Simulation summary

- cubic BaF2 (Fm-3m): hybrid DFT (HSE06) calculated least direct gap 8.87 eV [measured: smallest direct gap = 11.0 eV (fluorite, single crystal, Γ15-Γ1 interband transition, above exciton peak, reflection spectra)]
- ScCuH (No. 129): DFT (r2SCAN) resistivity at 300 K of a square wire 8 nm wide in r2SCAN 22.6 μΩ cm
- NaLiS (No. 194): DFT (r2SCAN) electronic permittivity 3.68
- ThAgTl (No. 186): PBEsol with the coupling to phonons Sommerfeld coefficient γ 4.75 mJ/(mol K²)
- NaPaO3 (Pnma): DFT (r2SCAN) electronic permittivity 4.17, lowest optical vibration at Γ 49 cm⁻¹, highest vibration at Γ, with the longitudinal shift 785 cm⁻¹, mean frequency of the polar vibrations 121 cm⁻¹
- CaHgSn (P63mc): DFT (r2SCAN) volume 26.3 Å³ per atom
- NaGeBr3 (No. 161): r2SCAN+rVV10 shear modulus 8.5 GPa, Young's modulus 22 GPa
- K5InB6O12 (No. 5): r2SCAN with independent particles and HSE06's gap electronic permittivity by independent particles 2.68, Abbe number 29.6, spread of the onset of absorption between polarisations 0.49 eV, absorption coefficient at 589 nm 0.00 per μm
- Na2CO3 (No. 15): hybrid DFT (HSE06) calculated least direct gap 6.12 eV
- RbTa(PO4)2 (C2/c): DFT (r2SCAN) energy of formation -2.68 eV per atom
- CaIn6Ge2 (No. 123), spin-unpolarized: DFT (r2SCAN) energy of formation -0.11 eV per atom
- Y2AlSi2 (P4/mbm): DFT (r2SCAN) calculated band gap 0.00 eV